DFT results

With rev-vdW-DF2, we obtain for Ga<sub>2</sub>In<sub>4</sub>SSe<sub>5</sub> (P3m1) a formation energy of -0.51 eV per atom. Calculations on Fe<sub>4</sub>PdPt<sub>3</sub> (Pmmm) with HSE06 yield a density of states within about 0.2 eV of the Fermi level of 0.244 states/eV per atom, a spin polarisation near the Fermi level of -30.10 %, a shear modulus (Hill average) of 76.84 GPa, a Young's modulus (Hill average) of 202.7 GPa, a largest spin moment on one atom of 3.619 μB and a Poisson's ratio (Hill average) of 0.319. With WC, we obtain for AlB<sub>4</sub>NSb<sub>4</sub> (R3m) (pressure: 5 GPa) a density of states within about 0.2 eV of the Fermi level of 0.261 states/eV per atom. With PBEsol, we obtain for Br<sub>2</sub>O<sub>4</sub>Pb<sub>2</sub>SnTe (Amm2) a volume of 19.6 Å³ per atom. With PBEsol, we obtain for W4SiC (P4/mcc) a density of states within about 0.4 eV of the Fermi level of 0.527 states/eV per atom. With vdW-DF2, we obtain for C<sub>28</sub>H<sub>30</sub>O<sub>2</sub>S<sub>2</sub> (P-1) (pressure: 3 GPa) a calculated band gap of 0.46 eV. With HSE06+D3(BJ), we obtain for Hf<sub>3</sub>NbS<sub>8</sub> (R-3m) a calculated band gap of 0.00 eV. With mBEEF, we obtain for Cu<sub>3</sub>O<sub>5</sub>Sr<sub>2</sub> (Cmmm) (remark: doubtful: it includes the strain energy of another functional's geometry) a formation energy of -1.68 eV per atom. Calculations on PtRhSi<sub>2</sub>Sr<sub>2</sub> (P-4m2) (with the lattice vectors of Sr<sub>2</sub>RhCoSi<sub>2</sub>) with PBEsol+DMFT yield a largest lasting moment of a d shell in the paramagnet of 0.000 μB, a largest instantaneous moment of a d shell of 1.145 μB and a mass enhancement of the quasiparticles of 1.012. Calculations on Al<sub>3</sub>Ga<sub>4</sub>N<sub>7</sub> (R3m) with CAM-B3LYP+SOC yield a calculated smallest direct gap of 6.417 eV. With HSE06, we obtain for BeCd5Te6 (P3m1) (+2.4% biaxial strain in the (11-20) plane) a calculated band gap of 1.39 eV. Calculations on FeLa<sub>2</sub>LiO<sub>6</sub> (R-3) (uniaxially strained by +1.5% along [0001]) with r2SCAN (remark: not the ground state) yield a largest spin moment on one atom of 2.466 μB, an energy relative to the unstrained cell of 1.686 meV/atom and a uniaxial stress, positive in tension of 3.198 GPa. With r2SCAN50, we obtain for AgAuS (P2<sub>1</sub>/m) a calculated band gap of 2.87 eV. Calculations on MnPt4CoNi3 (Imm2) (+1% biaxial strain in the (001) plane) with r2SCAN yield a volume of 13.5 Å³ per atom. Calculations on ordered AlAs<sub>0.375</sub>Sb<sub>0.625</sub> (R3m) (pressure: 4 GPa) with HSE06 yield a calculated smallest direct gap of 1.278 eV. Calculations on LiIBr2 (R-3m) with HSE06 yield a mean electron effective mass of 0.36 electron masses.